Task: estimate the RPBE ΔSCF on r2SCAN+rVV10 geometries result for a surface Co atom (bonded to 9 Co, and to S of the adsorbate; 0.1 Å above the adsorbate-free surface's top heavy atom; one of 2 alike) beside reacted BuSH (split into C4H9S (on Co) and H (on Co)) on bare Co(0001) (coverage 1.19 per nm²) (remark: its lab check passed, but had no case like this; other products may be lower; about the mean of a spin-split line).
Answer: Co 2p3/2 relative binding energy (substrate line set to zero) -0.17 eV

Task: estimate the PBEsol ΔSCF on r2SCAN+rVV10 geometries result for a surface Co atom (bonded to 7 Si, and to C of the adsorbate; 0.5 Å below the adsorbate-free surface's top heavy atom) beside reacted HCOOH (split into OH (on Si) and CHO (on Co and Si)) on clean CoSi2(111) with the surface stacking sequence Si/Co/Si (adsorption density 0.91 nm⁻²) (remark: its lab check passed, but had no case like this; other products may be lower).
Answer: Co 2p3/2 relative binding energy (substrate line set to zero) 0.39 eV